Calculated properties

r²SCAN on HSE06 geometries predicts that Al on Ti's site next to Mg on Ti's site in rutile TiO2 (P42/mnm) (charge 0, spin 1/2, about C1 symmetry, nucleus: Al with 6 O at 1.77 to 2.04 Å, part of the defect, 2.04 Å from the atom with the most spin) (remark: a lower, rearranged state exists; the isotropic part lacks core polarization) has an isotropic hyperfine parameter a for ²⁷Al of -9.27 MHz and an axial part b of the aluminum-27 hyperfine interaction (A∥ = A_iso + 2b) of 1.04 MHz.
DD-PBE0 on HSE06 geometries predicts that Ca on Al's site next to Mg on Al's site in wurtzite AlN (P63mc) (charge 0, spin 1, about Cs symmetry, nucleus: Al with 4 N at 1.86 to 1.94 Å, 1.94 Å from the atom with the most spin) (remark: the ground state is unsure; the isotropic part lacks core polarization) has an isotropic hyperfine parameter a for ²⁷Al of -10.7 MHz and an axial part b of the aluminum-27 hyperfine interaction (A∥ = A_iso + 2b) of 0.48 MHz.
DD-PBE0 on HSE06 geometries predicts that Y on Al's site next to Zr on Al's site in α-Al2O3 (R-3c) (charge -1, spin 1, about C1 symmetry, nucleus: Al with 6 O at 1.84 to 2.02 Å, 3.55 Å from the atom with the most spin) (remark: the isotropic part lacks core polarization) has an isotropic hyperfine parameter a for ²⁷Al of 9.69 MHz and an axial part b of the aluminum-27 hyperfine interaction (A∥ = A_iso + 2b) of 0.63 MHz.